| Crystal | System | Theory | Remark | Infrared intensity per cell for polarization perpendicular to the surface [km/mol] |
|---|---|---|---|---|
| SiO₂(101) (α-cristobalite, 4.9 single silanols/nm²) | band of the Si-O stretch of OH bonded to Hf and Si (one mode per cell) at the reacting site before the step O-HfCl3* + H2 → O-HfHCl2* + HCl (earlier: HfCl4 binds at O-H and loses Cl as HCl), computational cell 1.6 nm² in area | r2SCAN+rVV10 | not checked against measurements; less sure, as it couples to atoms that were held | 37 |